First-principles data

Calculations on barium bromoiodide (No. 216) with PBEsol+D3 yield a mixing enthalpy with respect to Fm-3m BaI2 and Fm-3m BaBr2 of 27.92 meV per atom.